A neutral missing Hf atom (V_Hf) (11-fold site) in NiHf6Se2 (No. 157) (27 atoms/cell) was studied in TM, where its electronic DOS in a window of about ±0.4 eV centered on the Fermi energy equals 0.670 states/eV per atom.
Sn at the Ta position (Sn_Ta) in ZnNi6Ta (No. 123) (1 in every 4 substituted) was studied in PBEsol, where its electronic DOS in a window of about ±0.4 eV centered on the Fermi energy equals 0.951 states/eV per atom, its spin polarisation in the vicinity of the Fermi level equals -8.15 %, its total magnetization of the cell equals 1.302 Bohr magnetons and its maximum spin magnetic moment on a single atom equals 0.126 Bohr magnetons.
S substituting for Mg in MgC2 (P42/mnm) (1 in 16) was studied in TPSSh, where its theoretical maximum gap around the Fermi energy equals 2.571 eV and its theoretical highest occupied to lowest unoccupied eigenvalue gap equals 2.571 eV.
Within MACE-MPA-0 (machine-learned potential), Ti2Pt3Zn (C2/m) is found to have a softest optical mode frequency at q = 0 (negative if unstable) of 53.52 cm⁻¹.
Within HSE06, a neutral Zn interstitial in Zn2SnSe4 (P-42m) (28-atom cell, from the pure elements) (remark: doubtful: it includes the strain energy of another functional's geometry) is found to have a formation energy E_f of 0.42 eV.
Within PBEsol, the (100) facet of Ga4InPAs4 (No. 44) (8.1-Å-thick slab) is found to have a theoretical bandgap of 0.81 eV.
Within rVV10, Mo3TaS4Se4 (No. 6) is found to have a formation enthalpy of -0.82 eV per atom.
Within CAM-B3LYP, TlHg2CsTe2Se2 (No. 5) is found to have a theoretical bandgap of 4.41 eV.